- bare amorphous InGaZnO₄ substrate, surface In atom (bonded to 3 O, and to O of the adsorbate; 4.2 Å below the adsorbate-free surface's top heavy atom) beside adsorbed atomic O, 0.86 nm⁻² coverage: HSE06 ΔSCF on r²SCAN+rVV10 geometries (remark: its lab check passed, but had no case like this; one small patch, and a learned potential made the glass; a bond of the surface opens) In 3d5/2 chemical shift referenced to the substrate's own In 3d5/2 line 0.18 eV
- Si(100)-(2×1):Cl with Cl–Si–Si–Cl dimers, In atom (in C2H6In; bonded to 2 C, and to Cl of the surface) of reacted InMe3 (split into C2H6ClIn (with Cl from the slab, with no bond to the surface) and CH3 (on Si)), 0.85 nm⁻² coverage: r²SCAN ΔSCF on r²SCAN+rVV10 geometries (remark: not checked against measurements; other products may be lower) XPS chemical shift of In 3d5/2 referenced to In bound to 3 C in gaseous In(CH3)3 -0.09 eV, initial-state part of the In 3d5/2 shift (relative to In bonded to 3 C in gaseous InMe3) 1.08 eV, final-state (screening) part of the In 3d5/2 shift (relative to In bonded to 3 C in gaseous InMe3) -1.17 eV
- bare InP(110), surface In atom (bonded to 2 P, and to 2 O of the adsorbate; 0.2 Å below the adsorbate-free surface's top heavy atom) beside reacted O3 (split into 3 × O (on In and P)), coverage 0.68 per nm²: HSE06 ΔSCF on r²SCAN+rVV10 geometries (remark: its lab check passed, but had no case like this; other products may be lower) In 3d5/2 chemical shift referenced to the substrate's own In 3d5/2 line 0.40 eV
- clean bixbyite In₂O₃(111) surface, surface In atom (bonded to 5 O, and to Cl of the adsorbate; 1.2 Å below the adsorbate-free surface's top heavy atom) beside the adsorbed product of the step MoO2Cl2 → MoO2Cl* + Cl*, 0.56 nm⁻² coverage: HSE06 ΔSCF on r²SCAN+rVV10 geometries (remark: its lab check passed, but had no case like this; the product may have lower forms) In 3d5/2 chemical shift referenced to the substrate's own In 3d5/2 line 0.36 eV
- amorphous Al₂O₃ surface at a coverage of 7.2 OH per nm², In atom (bonded to 3 C, and to O of the surface) of intact adsorbed InMe3, 0.90 nm⁻² coverage: r²SCAN ΔSCF on r²SCAN+rVV10 geometries (remark: not checked against measurements; one small patch, and a learned potential made the glass; the surface is metastable, as it has a lower form; at best metastable, as a reacted form is lower; a bond of the surface opens) XPS chemical shift of In 3d5/2 referenced to In bound to 3 C in gaseous In(CH3)3 -1.99 eV, initial-state part of the In 3d5/2 shift (relative to In bonded to 3 C in gaseous InMe3) -1.07 eV, final-state (screening) part of the In 3d5/2 shift (relative to In bonded to 3 C in gaseous InMe3) -0.92 eV
- α-cristobalite SiO₂(101) with 4.9 Q³ silanols/nm², In atom (in Cl3HHfInO2; bonded to 2 O, and to 2 O of the surface) of the adsorbed product of the step In-O-H* + HfCl4 → In-O-HfCl3* + HCl (earlier: InMe3 binds at O-H and loses Me as CH4, then H2O replaces the grafted group's Me with OH, releasing CH4 (twice)), 0.61 nm⁻² coverage: PBEsol ΔSCF on r²SCAN+rVV10 geometries (remark: not checked against measurements; the product may have lower forms) XPS chemical shift of In 3d5/2 referenced to In bound to 3 C in gaseous In(CH3)3 0.87 eV